Simulation summary

* hafnium zirconate (HfZrO4) [No. 7], titanium-yttrium pair (Ti_Hf–Y_Hf), defect with net charge -1 in the polar orthorhombic polymorph, (001) planes occupied alternately by hafnium and zirconium: DFT (r2SCAN) Bader partial charge q on one oxygen atom lying 4.1 Å from the defect center -1.35 e, Bader partial charge q on one oxygen atom lying 4.3 Å from the defect center -1.33 e